With hybrid DFT (HSE06), we obtain for Co<sub>3</sub>Si in #221 a total magnetic moment per atom of 1.28 μB per atom.
Calculations on TaSc<sub>3</sub>N<sub>4</sub> in #65 with DFT (r2SCAN) yield an atomic volume of 11.0 Å^3/atom.
Calculations on ordered AgGa<sub>0.5</sub>Al<sub>0.5</sub>O<sub>2</sub> in #82 with DFT (PBEsol) yield an E<sub>form</sub> of -1.52 eV atom⁻¹.
Calculations on V<sub>2</sub>Zr<sub>2</sub>CN<sub>3</sub> in #65 with optPBE-vdW yield an E<sub>form</sub> of -1.25 eV atom⁻¹.